r²SCAN+SOC run on PdAgNb₄ (Cmmm, No. 65) finished: density of states within about 0.4 eV of the Fermi energy = 0.652 states/eV per atom, enthalpy of mixing ΔH_mix from the Fmmm end members Nb₂Pd and Nb₂Ag = -2.228 meV atom⁻¹